Calculated properties

Calculations on Rh thermal ALD process [RhCl(PF3)2]2/HCHO on Rh(111) (doses: 10 Pa for 2 s then 100 Pa for 10 s, with 5 s purges) with a mean-field microkinetic model on optB88-vdW//rev-vdW-DF2 (worse than guessing on published processes) (remark: this model missed its lab check; unlimited, CVD-like growth from an endless supply of gas, with solid Rh2P favoured; not yet steady) yield a net growth per cycle of rhodium at a deposition temperature of 400 °C of 2.2 atoms/nm².
With a mean-field microkinetic model on rev-vdW-DF2 (worse than guessing on published processes), we obtain for RhAl-on-RhAl(110) atomic layer deposition (thermal, Rh(CH2CHCH2)(CO)2 → AlH3(N(CH3)3), Al/Rh-terminated substrate) (doses: 10 Pa for 2 s then 100 Pa for 10 s, with 5 s purges) (remark: this model missed its lab check; the model has no sink for the precursor's carbon, so any that stays limits growth; by-products leave only because the model's crowding weakens their binding; growth, off the film's composition, with solid C favoured; the co-reactant alone keeps depositing its own metal; not yet steady) a net growth per cycle of rhodium at a deposition temperature of 100 °C of 1.7 atoms/nm².